formula  space group  system  method  remark  result
bulk 2H-MoS₂  -  interstitial Cu diffusion, q=+1  RPA+ on HSE06's orbitals  The program warned of gap_may_close; this method missed its lab check  (0 0 1) in-plane migration barrier 0.35 eV
diamond-cubic Si  -  interstitial Mo diffusion, q=0  DFT-HSE06  At the highest saddle the closed shell isn't the lowest electronic state; If the spin changes on the way, to 2 unpaired electrons, the barrier in r2SCAN could be as low as 2.26 eV; If the spin changes on the way, to 2 unpaired electrons, the barrier in HSE06 could be as low as 2.20 eV; If the spin changes on the way, to 4 unpaired electrons, the barrier in r2SCAN in the smaller cell could be as low as 2.32 eV  migration energy for three-dimensional diffusion 2.62 eV
3C-SiC  -  interstitial vanadium diffusion, q=+2, unpaired electrons: 3  CCSD(T) embedded in RPA+  If the spin changes on the way, to 1 unpaired electrons, the barrier in r2SCAN could be as low as 2.49 eV; If the spin changes on the way, to 1 unpaired electrons, the barrier in HSE06 could be as low as 2.58 eV; The program warned of embedding_open_shell_cut and embedding_orbital_count_uncertain; this method missed its lab check  migration energy for three-dimensional diffusion 3.17 eV
GeO2  P3121  C migration by the vacancy mechanism, α-quartz, on O's site, paired with a vacancy of O, charge 0, unpaired electrons: 2  DFT-r2SCAN  -  migration barrier in all three dimensions 2.63 eV; highest saddle-point energy for solute jumps 2.40 eV
tetragonal NiPdGe  P4/nmm, No. 129  interstitial Ge diffusion, path: the easiest  r2SCAN on a learned potential's paths  -  migration barrier 0.94 eV
rutile TiO₂  -  interstitial P diffusion, q=+5  CCSD(T) embedded in RPA+  In r2SCAN a form with the displaced host atom further from the guest, or the host further rearranged, lies up to 0.5 eV below the lowest compact form; this method missed its lab check  [0 0 1] migration barrier 0.54 eV
zinc-blende ZnTe  -  interstitial Cr diffusion, q=+1, unpaired electrons: 5  DFT-HSE06  -  migration barrier in all three dimensions 0.36 eV
hexagonal La₂O₃  -  vacancy-assisted diffusion of substitutional Be on La sites, q=-4  DFT-HSE06  The guest and the vacancy have formal charges of one sign, so they may repel, and be kept together only by the definition; In earlier runs, with structures that HSE06 relaxed itself, its barrier was 0.81 eV, so r2SCAN's may not suit this or the later methods; this method missed its lab check  (0 0 1) in-plane migration barrier 0.67 eV
rock-salt LiF  -  F vacancy diffusion, q=+1  RPA+ on HSE06's orbitals  -  migration barrier for a nearest-neighbor hop of 2.82 Å 0.84 eV
orthorhombic ScNiGe  Pnma, No. 62  interstitial Ge diffusion, path: the easiest  r2SCAN on a learned potential's paths  -  migration barrier 1.22 eV
wurtzite ZnO  -  interstitial Ni diffusion, q=+2, unpaired electrons: 2  DFT-r2SCAN  this method missed its lab check  (0 0 1) in-plane migration barrier 1.11 eV
orthorhombic YF₃  -  interstitial Li diffusion, q=+1  CCSD(T) embedded in RPA+  this method missed its lab check  [0 1 0] migration barrier 1.14 eV
tetragonal Ba₂Mn₂OSe₂F₂  I4/mmm, No. 139  interstitial Ba diffusion, ion charge: 2, path: the easiest  HSE06 on a learned potential's paths  -  migration barrier 0.67 eV
primitive tetragonal YRh₄B₄  -  interstitial B diffusion, path: the easiest  r2SCAN on a learned potential's paths  -  migration barrier 0.34 eV
BAs  -  Pt migration by the interstitial mechanism, zinc-blende, charge 0  RPA+ on HSE06's orbitals  r2SCAN's value in the smaller cell, where this and the later corrections are taken, differs from the larger cell's by 0.21 eV; this method missed its lab check  migration energy for three-dimensional diffusion 1.02 eV
wurtzite AlN  -  interstitial Au diffusion, q=+1  DFT-r2SCAN  this method missed its lab check  (0 0 1) in-plane migration barrier 1.15 eV
zinc-blende ZnS  -  interstitial Al diffusion, q=+1  RPA+ on r2SCAN's orbitals  this method missed its lab check  migration energy for three-dimensional diffusion 0.91 eV
zinc-blende AlAs  -  interstitial N diffusion, q=0, unpaired electrons: 1  RPA+ on r2SCAN's orbitals  The program warned of lost_moment  migration energy for three-dimensional diffusion 1.71 eV
zircon-type HfSiO₄  -  interstitial Au diffusion, q=+1  DFT-HSE06  this method missed its lab check  [0 0 1] migration barrier 0.15 eV
diamond-cubic Ge  -  interstitial Ti diffusion, q=+1, unpaired electrons: 3  RPA+ on r2SCAN's orbitals  -  migration energy for three-dimensional diffusion 1.26 eV
tetragonal MgF₂  I4₁/amd, No. 141  F vacancy diffusion, ion charge: -1, path: the easiest  r2SCAN on a learned potential's paths  -  migration barrier 0.19 eV
rhombohedral YOF  -  interstitial H diffusion, q=+1  DFT-HSE06  this method missed its lab check  (0 0 1) in-plane migration barrier 0.37 eV
triclinic Hf₃ZrO₈  P1, No. 1  O vacancy diffusion, ion charge: -2, path: the easiest  r2SCAN on a learned potential's paths  -  migration barrier 0.65 eV
bulk 2H-WSe₂  -  interstitial C diffusion, q=0  RPA+ on r2SCAN's orbitals  this method missed its lab check  (0 0 1) in-plane migration barrier 1.75 eV